DFT results

1. FeSb3 (space group Im-3), on the lattice of RhSb3: optB86b-vdW net magnetic moment 0.25 μB per atom
2. Li2NbOsO6 (space group #148): WC net magnetic moment 0.19 μB per atom
3. CaV4Sb12 (space group #204): PBE net magnetic moment 0.55 μB per atom
4. Ba2VNbO6 (space group P4/mmm), +1.5% uniaxial strain along [001]: MS2 net magnetic moment 0.18 μB per atom
5. TiVO4 (space group #65), biaxially strained by -2.4% in the (100) plane, cell otherwise fixed: PBEsol net magnetic moment 0.17 μB per atom
6. MnFeTi2O6 (space group #146): r²SCAN net magnetic moment 0.10 μB per atom
7. TiNbO4 (space group I-4m2): PBEsol net magnetic moment 0.11 μB per atom
8. ilmenite TiFeO3 (space group #148), +1.2% (0001) biaxial strain: PBE net magnetic moment 0.80 μB per atom
9. RuRhPtNi (space group Pmmm): vdW-DF-cx net magnetic moment 0.13 μB per atom
10. EuPbSeTe (space group #160), -0.75% (0001) biaxial strain: PBEsol net magnetic moment 1.75 μB per atom
11. Ce2Co2AlAs (space group #99): RPBE net magnetic moment 0.41 μB per atom
12. Fe5Pd (space group #164), fixed Fe5Ni cell: PBE net magnetic moment 2.18 μB per atom
13. Cr2O3 (space group R-3c): PBEsol (remark: not the ground state) net magnetic moment 1.20 μB per atom
14. K2CuF4 (space group #14): r²SCAN net magnetic moment 0.14 μB per atom
15. MnFeCo2Pt2Ni2 (space group #123): PBEsol net magnetic moment 1.37 μB per atom
16. NiTa2O6 (space group P42/mnm), spins ferromagnetic: PBEsol+U net magnetic moment 0.22 μB per atom